First-principles data

Task: estimate the rev-vdW-DF2 result for stepped Ru(10-15) with one top-plane Ru atom replaced by Pd.
Answer: Δz of Pd from the topmost clean-surface atoms (positive outward) 0.16 Å, displacement Δr of Pd from its nominal lattice site 0.16 Å, nearest-neighbor Pd–Ru distance 2.66 Å, partial charge on Pd from Bader analysis -0.27 e and maximum host-atom displacement 0.07 Å

Q: What does rev-vdW-DF2 give for the RhAl(110) slab with one Pd atom substituted at the Rh site 0.2 Å below its Al/Rh-terminated surface?
A: The Δz of Pd from the topmost clean-surface atoms (positive outward) is -0.13 Å, the displacement Δr of Pd from its nominal lattice site is 0.06 Å, the nearest-neighbor Pd–Al distance is 2.55 Å, the nearest-neighbor Pd–Rh distance is 2.97 Å, the partial charge on Pd from Bader analysis is -1.45 e and the maximum host-atom displacement is 0.05 Å.